Calculated properties

pristine Ta(110), surface Ta atom (bonded to 10 Ta, and to Ge of the adsorbate; 0.1 Å above the adsorbate-free surface's top heavy atom) beside reacted GeH4 (split into GeH (on Ta) and 3 × H (on Ta)), adsorbate coverage of 0.81 per nm² / r²SCAN+rVV10 (remark: other products may be lower) / shortest Ta–Ta bond 2.81 angstrom / maximum bond distance r_max(Ta–Ta) 3.33 angstrom / distance from surface Ta to the bonded Ge atom of the adsorbate 2.92 angstrom